1. MnFe2Ni8 (space group C2/m), +3.6% uniaxial strain along [100]: PET-OMat-S (machine-learned potential) mean atomic volume 11.3 Å3/atom
2. SbBiTe3 (space group #12): MS0 (remark: doubtful: it includes the strain energy of another functional's geometry) formation energy per atom -0.12 eV/atom
3. Ag3CrF7 (space group Cm): PBEsol net magnetization 0.18 μB/atom
4. MgZnS2 (space group #115), -0.75% isotropic strain within the (001) plane: SevenNet-l3i5 (machine-learned potential) mean atomic volume 21.5 Å3/atom
5. Mg4Zn4S7Se (space group #156), -3% isotropic strain within the (10-10) plane: r2SCAN elastic strain energy 13.91 meV atom⁻¹, average in-plane stress (tensile positive) -3.427 GPa
6. vacancy-ordered double perovskite Rb2PtCl6 (space group Fm-3m), -0.5% biaxial strain in the (001) plane: PBEsol (remark: without LO-TO splitting) maximum zone-center phonon frequency (no LO-TO splitting) 339 cm⁻¹
7. CsYHgSe3 (space group #63), uniaxial strain ∥ [010]: +1.5%, transverse dimensions constant: PBEsol electron band mass 0.21 m_e
8. TlAs2 (space group #191): TPSS calculated electronic band gap 0.00 eV
9. CrB-type YGe (space group #63): MACE-MPA-0 (machine-learned potential) modulus of rigidity (Hill average) 53.85 GPa, VRH Young's modulus 131.1 GPa, Poisson's ratio (Hill) 0.217, speed of sound (longitudinal, polycrystalline) 5.056 km/s, transverse acoustic velocity vT in polycrystalline form 3.041 km/s, θD from elastic constants 351.9 K
10. awaruite (Ni3Fe): BLYP (remark: doubtful) average vF 3.004 10⁵ m/s
11. Co3AuSn6 (space group R-3m): PET-OMat-S (machine-learned potential) compression modulus 93 GPa
12. V4IrNi3 (space group #166), pressurized to 4.5 GPa: PBEsol relative volume change -1.852 %